Compound  Symmetry  Method  Remark  K0 [GPa]  experimental value
GeTi3O8  C2/m  rigid-ion Morse (force field)  -  239  -
rhombohedral ZrGeSi4N8  R3m, no. 160  PET-OMAD-S (machine-learned potential)  -  252  -
cubic TaCo  Pm-3m, no. 221  r2SCAN  not the ground state  220  -
rhombohedral strontium disilicide  R-3m, no. 166  PBEsol  -  60  SrSi2 (SrSi2 type, P4332): bulk modulus 50.3 GPa
cubic IrAgO3  Fd-3m, no. 227  MACE-MPA-0 (machine-learned potential)  -  115  -
cubic Pr3CdC  Pm-3m, no. 221  SevenNet-l3i5 (machine-learned potential)  -  71  -
tetragonal Sr2ZrNbO6  P4/mmm, no. 123  SevenNet-l3i5 (machine-learned potential)  -  155  -
rhombohedral Ge2BiSb3Te8  R3m, no. 160  PET-MAD-S 1.6 (machine-learned potential)  -  44  -